{"formula": "amorphous InGaZnO4 (cooled at 270 K/ps)", "case": "O atom (neighbours Zn at 1.96 Å (which has 4 O), Zn at 1.98 Å (4 O), In at 2.05 Å (4 O); 2.93 Å from the defect) at an O vacancy (charge +2; the missing O was bonded to 1 In and 2 Zn; nearest metals Zn at 1.9 Å, Zn at 2.3 Å, In at 2.4 Å, Zn at 3.3 Å and In at 3.3 Å), 1 eV broadening, energy scale calibrated to ZnO's measured peak", "xc": "LAK with a full core hole on r²SCAN geometries", "remark": "such values missed their lab check; a learned potential made the glass", "5th peak energy in O K-XANES (of 5 peaks) [eV]": 546.6}